Simulation summary

r2SCAN predicts that tetragonal SnZn4Pt3Sr2 [P-4m2, tetragonal] (remark: metallic, and in good metals electrons carry most of the heat) has a bulk over shear modulus of 3.15, a longitudinal sound speed of 3.68 km/s, a transverse sound speed of 1.74 km/s, a mean sound speed of 1.96 km/s, a Debye temperature of 214 K and a minimum lattice thermal conductivity of 0.54 W/(m K).